Crystal; Space group; Functional; Strongest IR peak position [cm-1]; IR intensity of the strongest mode [km/mol per formula unit]; Volume-normalized sum of all IR mode intensities [km/mol per Å³]; Strongest IR peak intensity normalized to the sum of all IR intensities [%]; ω_max(Γ) without LO-TO splitting [cm-1]
FeAsO4; Cmcm; PBEsol+U; 658; 1139; 78.93; 21; 852